Relaxed structures from a DFT study of Al on Ge's site in Ge (Fd-3m); at the measured lattice

They can include metastable forms, forms that only their symmetry keeps from distorting, and reference structures, such as a clean host or a free molecule. Many lattices were held, and may come from another functional. Learned potentials proposed many of the starting structures, and made any amorphous part.

A supercell with the defect (1 Al and 63 Ge atoms, charge -1), relaxed in r2SCAN:
64
Lattice="-11.3141 0.0001 0 -0.0001 11.3155 0 0 0 -11.3156" pbc="T T T"
Ge -10.604 0.704 -10.599
Ge -4.951 0.707 -10.617
Ge -7.778 3.535 -10.61
Ge -2.126 3.54 -10.599
Ge -10.608 6.366 -10.61
Ge -4.944 6.366 -10.609
Ge -7.778 9.2 -10.61
Ge -2.122 9.193 -10.617
Ge -6.363 2.12 -9.194
Ge -0.714 2.116 -9.187
Ge -9.194 4.95 -9.193
Ge -3.539 4.954 -9.197
Ge -6.361 7.783 -9.196
Ge -0.709 7.781 -9.194
Ge -9.19 10.606 -9.197
Ge -3.534 10.61 -9.197
Ge -7.789 0.704 -7.783
Ge -2.128 0.701 -7.763
Ge -10.612 3.532 -7.775
Ge -4.946 3.541 -7.785
Ge -7.778 6.366 -7.779
Ge -2.126 6.355 -7.783
Ge -10.603 9.198 -7.785
Ge -4.949 9.196 -7.774
Ge -9.2 2.116 -6.359
Ge -3.564 2.118 -6.361
Ge -0.714 4.943 -6.359
Ge -6.363 4.951 -6.364
Ge -9.193 7.781 -6.364
Ge -3.517 7.778 -6.37
Ge -6.366 10.628 -6.37
Ge -0.711 10.58 -6.361
Ge -4.951 6.373 -4.951
Ge -7.771 9.193 -4.951
Ge -10.624 0.701 -4.944
Ge -4.959 0.698 -4.942
Ge -7.789 3.54 -4.947
Ge -2.129 3.519 -4.944
Ge -10.604 6.355 -4.947
Ge -2.131 9.185 -4.942
Ge -6.366 2.127 -3.556
Ge -0.702 7.778 -3.556
Ge -0.711 2.118 -3.508
Ge -9.19 4.954 -3.533
Ge -3.534 4.954 -3.538
Ge -6.359 7.785 -3.518
Ge -9.19 10.61 -3.538
Al -3.523 10.621 -3.549
Ge -7.77 0.707 -2.121
Ge -2.131 0.698 -2.114
Ge -10.602 3.541 -2.126
Ge -4.948 3.53 -2.124
Ge -7.778 6.366 -2.128
Ge -2.122 6.373 -2.121
Ge -10.614 9.196 -2.124
Ge -4.935 9.209 -2.138
Ge -9.193 2.121 -0.709
Ge -3.516 2.127 -0.706
Ge -6.361 4.953 -0.711
Ge -0.709 4.951 -0.709
Ge -9.191 7.783 -0.711
Ge -3.555 7.785 -0.713
Ge -6.359 10.59 -0.713
Ge -0.702 10.628 -0.706

A supercell with the defect (1 Al and 63 Ge atoms, charge -1), relaxed in HSE06:
64
Lattice="-11.3141 0.0001 0 -0.0001 11.3155 0 0 0 -11.3156" pbc="T T T"
Ge -10.604 0.704 -10.599
Ge -4.951 0.707 -10.617
Ge -7.778 3.535 -10.61
Ge -2.126 3.54 -10.599
Ge -10.609 6.366 -10.61
Ge -4.945 6.365 -10.609
Ge -7.779 9.199 -10.609
Ge -2.122 9.193 -10.617
Ge -6.363 2.121 -9.195
Ge -0.713 2.116 -9.187
Ge -9.194 4.95 -9.193
Ge -3.538 4.954 -9.197
Ge -6.361 7.783 -9.196
Ge -0.709 7.781 -9.195
Ge -9.19 10.606 -9.197
Ge -3.534 10.61 -9.197
Ge -7.789 0.703 -7.783
Ge -2.128 0.701 -7.763
Ge -10.612 3.531 -7.775
Ge -4.947 3.54 -7.784
Ge -7.778 6.366 -7.779
Ge -2.126 6.355 -7.783
Ge -10.603 9.197 -7.784
Ge -4.949 9.195 -7.773
Ge -9.2 2.116 -6.359
Ge -3.563 2.119 -6.362
Ge -0.713 4.944 -6.359
Ge -6.363 4.951 -6.364
Ge -9.193 7.781 -6.364
Ge -3.517 7.778 -6.371
Ge -6.366 10.628 -6.371
Ge -0.71 10.581 -6.362
Ge -4.952 6.373 -4.951
Ge -7.771 9.193 -4.951
Ge -10.624 0.701 -4.944
Ge -4.96 0.699 -4.943
Ge -7.789 3.54 -4.947
Ge -2.129 3.52 -4.944
Ge -10.604 6.355 -4.947
Ge -2.13 9.185 -4.943
Ge -6.366 2.127 -3.555
Ge -0.702 7.778 -3.555
Ge -0.71 2.119 -3.509
Ge -9.19 4.954 -3.534
Ge -3.534 4.954 -3.538
Ge -6.359 7.785 -3.519
Ge -9.19 10.61 -3.538
Al -3.524 10.621 -3.548
Ge -7.771 0.707 -2.121
Ge -2.129 0.7 -2.113
Ge -10.603 3.541 -2.126
Ge -4.949 3.529 -2.123
Ge -7.779 6.365 -2.127
Ge -2.122 6.373 -2.121
Ge -10.614 9.195 -2.123
Ge -4.937 9.207 -2.136
Ge -9.192 2.121 -0.709
Ge -3.516 2.127 -0.706
Ge -6.361 4.953 -0.711
Ge -0.709 4.951 -0.709
Ge -9.191 7.783 -0.711
Ge -3.554 7.785 -0.713
Ge -6.359 10.59 -0.713
Ge -0.702 10.628 -0.706

A supercell with the defect (1 Al and 63 Ge atoms, charge -1), relaxed in PBEsol:
64
Lattice="-11.3141 0.0001 0 -0.0001 11.3155 0 0 0 -11.3156" pbc="T T T"
Ge -10.604 0.703 -10.598
Ge -4.952 0.707 -10.618
Ge -7.778 3.535 -10.61
Ge -2.126 3.54 -10.598
Ge -10.609 6.366 -10.61
Ge -4.944 6.366 -10.61
Ge -7.778 9.2 -10.61
Ge -2.122 9.192 -10.618
Ge -6.363 2.12 -9.194
Ge -0.714 2.115 -9.186
Ge -9.194 4.95 -9.193
Ge -3.539 4.954 -9.197
Ge -6.361 7.783 -9.197
Ge -0.709 7.781 -9.194
Ge -9.189 10.605 -9.197
Ge -3.534 10.611 -9.199
Ge -7.79 0.703 -7.783
Ge -2.129 0.7 -7.761
Ge -10.613 3.531 -7.775
Ge -4.946 3.541 -7.785
Ge -7.778 6.366 -7.779
Ge -2.126 6.354 -7.783
Ge -10.603 9.198 -7.785
Ge -4.949 9.196 -7.774
Ge -9.201 2.115 -6.358
Ge -3.565 2.118 -6.361
Ge -0.714 4.942 -6.358
Ge -6.363 4.95 -6.364
Ge -9.193 7.781 -6.364
Ge -3.517 7.778 -6.372
Ge -6.366 10.627 -6.372
Ge -0.711 10.579 -6.361
Ge -4.952 6.373 -4.951
Ge -7.771 9.192 -4.951
Ge -10.626 0.7 -4.943
Ge -4.961 0.698 -4.942
Ge -7.79 3.54 -4.947
Ge -2.13 3.517 -4.943
Ge -10.604 6.354 -4.947
Ge -2.131 9.183 -4.942
Ge -6.366 2.129 -3.555
Ge -0.701 7.778 -3.555
Al -3.521 10.623 -3.55
Ge -0.711 2.118 -3.507
Ge -9.189 4.955 -3.533
Ge -3.534 4.956 -3.538
Ge -6.358 7.786 -3.518
Ge -9.188 10.611 -3.538
Ge -7.77 0.708 -2.12
Ge -2.13 0.699 -2.111
Ge -10.602 3.542 -2.126
Ge -4.948 3.53 -2.124
Ge -7.778 6.366 -2.128
Ge -2.121 6.374 -2.12
Ge -10.613 9.196 -2.124
Ge -4.934 9.21 -2.139
Ge -9.193 2.121 -0.709
Ge -3.516 2.129 -0.706
Ge -6.36 4.953 -0.711
Ge -0.708 4.951 -0.709
Ge -9.191 7.784 -0.711
Ge -3.555 7.786 -0.714
Ge -6.358 10.59 -0.714
Ge -0.701 10.628 -0.706

A supercell with the defect (1 Al and 63 Ge atoms, charge -1), relaxed in RPBE:
64
Lattice="-11.3141 0.0001 0 -0.0001 11.3155 0 0 0 -11.3156" pbc="T T T"
Ge -10.604 0.704 -10.599
Ge -4.952 0.708 -10.618
Ge -7.778 3.535 -10.61
Ge -2.125 3.539 -10.598
Ge -10.608 6.366 -10.61
Ge -4.945 6.367 -10.611
Ge -7.777 9.2 -10.611
Ge -2.122 9.192 -10.618
Ge -6.363 2.12 -9.194
Ge -0.714 2.115 -9.185
Ge -9.194 4.95 -9.193
Ge -3.539 4.954 -9.197
Ge -6.361 7.783 -9.196
Ge -0.709 7.781 -9.194
Ge -9.19 10.605 -9.197
Ge -3.534 10.611 -9.198
Ge -7.789 0.704 -7.783
Ge -2.129 0.7 -7.761
Ge -10.612 3.531 -7.775
Ge -4.946 3.54 -7.785
Ge -7.778 6.366 -7.779
Ge -2.125 6.355 -7.783
Ge -10.603 9.198 -7.785
Ge -4.949 9.196 -7.774
Ge -9.202 2.115 -6.358
Ge -3.565 2.116 -6.359
Ge -0.715 4.942 -6.358
Ge -6.363 4.95 -6.364
Ge -9.193 7.781 -6.364
Ge -3.517 7.779 -6.37
Ge -6.365 10.627 -6.37
Ge -0.713 10.579 -6.359
Ge -4.952 6.374 -4.952
Ge -7.77 9.192 -4.952
Ge -10.626 0.7 -4.944
Ge -4.956 0.693 -4.937
Ge -7.789 3.539 -4.948
Ge -2.129 3.517 -4.944
Ge -10.605 6.355 -4.948
Ge -2.136 9.188 -4.937
Ge -6.365 2.127 -3.555
Ge -0.702 7.779 -3.555
Al -3.521 10.623 -3.55
Ge -0.713 2.117 -3.507
Ge -9.189 4.954 -3.533
Ge -3.534 4.955 -3.538
Ge -6.357 7.787 -3.518
Ge -9.188 10.611 -3.538
Ge -7.77 0.708 -2.12
Ge -2.135 0.694 -2.117
Ge -10.603 3.541 -2.126
Ge -4.948 3.53 -2.124
Ge -7.777 6.367 -2.128
Ge -2.121 6.374 -2.12
Ge -10.613 9.196 -2.124
Ge -4.929 9.216 -2.145
Ge -9.193 2.121 -0.709
Ge -3.517 2.127 -0.707
Ge -6.361 4.953 -0.711
Ge -0.709 4.951 -0.709
Ge -9.191 7.783 -0.711
Ge -3.555 7.788 -0.715
Ge -6.357 10.59 -0.715
Ge -0.703 10.628 -0.707
